First-principles data

When NaLiZnO₂ (space group No. 156) (uniaxial [0001] strain of -1.2%) is calculated with LDA, the electron effective mass m* is 0.29 m0.
When Si₃CSe₈ (space group No. 5) is calculated with vdW-DF2, the incompressibility is 16 GPa.
We ran PBEsol on BaFePdP₂ (space group No. 22) (lattice fixed to that of BaFeNiP₂) and found that its average DOS within approximately ±0.4 eV of the Fermi level is 0.743 states/eV per atom, its Poisson's ratio (Hill) is 0.280, its longitudinal sound speed in the polycrystalline material is 5.347 km/s, its polycrystalline transverse sound velocity is 2.957 km/s and its Debye temperature from elastic constants is 377.9 K.
We ran HSE06 on In₃GaAl₄SbAs₇ (space group No. 6) (+3.6% (100) biaxial strain) and found that its computed energy gap is 0.62 eV.
When Nb₄Mn (space group No. 87) is calculated with PBEsol, the incompressibility is 200 GPa.
When PbMnZnF₆ (space group No. 149) is calculated with BEEF-vdW, the magnetic moment is 0.56 Bohr magnetons per atom.
We ran r2SCAN on In3PAs2 (space group P4/mmm) (on the lattice of In3PSb2) and found that its mean nearest-neighbour distance is 3.115 Å and its ⟨d⟩ from the As site to its 13 NNs is 3.395 Å.
When Al₇N₂P₃As₂ (space group No. 160) is calculated with r2SCAN, the volume per atom is 18.0 Å^3/atom.